Computed values

| Formula | Method | Remark | Static dielectric constant |
|---|---|---|---|
| amorphous Ag5Se82Te13 | DFT-r2SCAN | a learned potential made the glass | 14.8 |
| non-crystalline hafnium scandium oxynitride (Sc/(Hf+Sc) = 0.33, N/(N+O) = 0.34) | DFT-r2SCAN | a learned potential made the glass | 21.8 |
| non-crystalline zirconium lanthanum hafnium oxynitride (La/(Zr+La+Hf) = 0.36, Hf/(Zr+La+Hf) = 0.27, N/(N+O) = 0.3) | DFT-r2SCAN | a learned potential made the glass | 24.5 |
| non-crystalline Ta0.86Ba0.14O2.29 | DFT-r2SCAN | a learned potential made the glass | 19.3 |
| non-crystalline Si–Te (30 at.% Si and 70 at.% Te) | DFT-r2SCAN | a learned potential made the glass | 10.3 |
| non-crystalline Ge–P–Te–Se (20 at.% Ge, 10 at.% P, 30 at.% Te and 40 at.% Se) | DFT-r2SCAN | a learned potential made the glass | 13.3 |
| non-crystalline Ge0.23Sb0.21Se0.56 | DFT-r2SCAN | a learned potential made the glass | 23.8 |
| non-crystalline B–N (50 at.% B and 50 at.% N, ρ = 2.735 g/cm³) | DFT-r2SCAN | a learned potential made the glass | 7.79 |
| non-crystalline aluminum yttrium oxynitride (Y/(Al+Y) = 0.31, N/(N+O) = 0.3) | DFT-r2SCAN | a learned potential made the glass | 12.2 |
| non-crystalline silicon boron oxynitride (B/(Si+B) = 0.21, N/(N+O) = 0.4) | DFT-r2SCAN | a learned potential made the glass | 5.64 |
| non-crystalline Al0.54Si0.29Li0.17O1.475 | DFT-r2SCAN | a learned potential made the glass | 6.99 |
| non-crystalline silicon barium zirconium oxynitride (Ba/(Si+Ba+Zr) = 0.2, Zr/(Si+Ba+Zr) = 0.06, N/(N+O) = 0.63) | DFT-r2SCAN | a learned potential made the glass | 10.6 |
| non-crystalline Zn0.68W0.2Ge0.12O1.52 | DFT-r2SCAN | a learned potential made the glass | 12.5 |
| non-crystalline Ge0.06As0.44Sb0.13Te0.37 | DFT-r2SCAN | a learned potential made the glass | 30.4 |
| non-crystalline aluminum silicon oxynitride (Si/(Al+Si) = 0.41, N/(N+O) = 0.45) | DFT-r2SCAN | a learned potential made the glass | 8.84 |
| non-crystalline La0.54Nb0.36Y0.1O1.86 | DFT-r2SCAN | a learned potential made the glass | 24.1 |
| non-crystalline La0.7Ba0.2Hf0.1O1.45 | DFT-r2SCAN | a learned potential made the glass | 24.5 |
| non-crystalline Si0.5Ti0.19Y0.17La0.14O1.845 | DFT-r2SCAN | a learned potential made the glass | 12.0 |
| amorphous Ti85Te15 oxide | DFT-r2SCAN | a learned potential made the glass | 27.9 |
| non-crystalline Si0.58Na0.25B0.17O1.54 | DFT-r2SCAN | a learned potential made the glass | 4.85 |
| non-crystalline B0.42C0.34N0.24 (ρ = 2.970 g/cm³) | DFT-r2SCAN | a learned potential made the glass | 10.1 |
| non-crystalline La0.71Ba0.2Hf0.09O1.445 | DFT-r2SCAN | a learned potential made the glass | 25.0 |
| non-crystalline Si0.75Zr0.25O2 | DFT-r2SCAN | a learned potential made the glass | 5.86 |
| non-crystalline Si0.53Mg0.3Al0.17O1.615 | DFT-r2SCAN | a learned potential made the glass | 6.59 |
| non-crystalline B-C-Si-H (41 at.% C, 10 at.% Si and 7 at.% H, balance B, ρ = 2.721 g/cm³) | DFT-r2SCAN | a learned potential made the glass | 12.3 |
| amorphous Si oxynitride with 20% N | DFT-r2SCAN | a learned potential made the glass | 4.72 |
| non-crystalline Zn0.5Si0.25W0.2Ge0.05O1.7 | DFT-r2SCAN | a learned potential made the glass | 9.64 |
| non-crystalline Si0.2C0.25O0.1H0.45 (ρ = 2.290 g/cm³) | DFT-r2SCAN | a learned potential made the glass | 5.69 |
| non-crystalline Zn0.6Ge0.23W0.17O1.57 | DFT-r2SCAN | a learned potential made the glass | 10.4 |
| non-crystalline Si0.55K0.3P0.15O1.625 | DFT-r2SCAN | a learned potential made the glass | 5.38 |
| non-crystalline Si0.58B0.26Al0.08Zr0.08O1.83 | DFT-r2SCAN | a learned potential made the glass | 4.56 |
| non-crystalline Ge0.17Sb0.2Te0.16S0.47 | DFT-r2SCAN | a learned potential made the glass | 13.0 |